PBEsol+DMFT gives ReCoGe (space group P-62m) a largest lasting moment of a d shell in the paramagnet of 0.285 μB, a largest instantaneous moment of a d shell of 1.414 μB and a mass enhancement of the quasiparticles of 1.359.
PBEsol+DMFT predicts that Au5Mo3 (space group Cmmm, no. 65) (on the lattice of Cr3Au5) has a largest lasting moment of a d shell in the paramagnet of 0.747 μB, a largest instantaneous moment of a d shell of 2.030 μB and a mass enhancement of the quasiparticles of 1.429.
PBEsol+DMFT predicts that Co3Mn (space group P63/mmc, no. 194) has a largest lasting moment of a d shell in the paramagnet of 1.171 μB, a largest instantaneous moment of a d shell of 2.354 μB and a mass enhancement of the quasiparticles of 1.916.
PBEsol+DMFT predicts that Ga4RhRu5Mn2 (space group Cm, no. 8) (+3% biaxial strain in the (010) plane, other dimensions held) (remark: not the ground state) has a largest lasting moment of a d shell in the paramagnet of 3.218 μB and a largest instantaneous moment of a d shell of 3.471 μB.
PBEsol+DMFT predicts that FeCl2 (space group P21, no. 4) (remark: not the ground state) has a largest lasting moment of a d shell in the paramagnet of 3.876 μB and a largest instantaneous moment of a d shell of 3.892 μB.
PBEsol+DMFT predicts that NbS (space group P-6m2, no. 187) has a largest lasting moment of a d shell in the paramagnet of 0.113 μB, a largest instantaneous moment of a d shell of 1.718 μB and a mass enhancement of the quasiparticles of 1.115.
PBEsol+DMFT predicts that CdCoLa2Mg (space group P4/mmm, no. 123) has a largest lasting moment of a d shell in the paramagnet of 0.088 μB, a largest instantaneous moment of a d shell of 1.346 μB and a mass enhancement of the quasiparticles of 1.063.
PBEsol+DMFT predicts that CoFe3Ni4 (space group P4/mmm) has a largest lasting moment of a d shell in the paramagnet of 2.110 μB and a largest instantaneous moment of a d shell of 2.530 μB.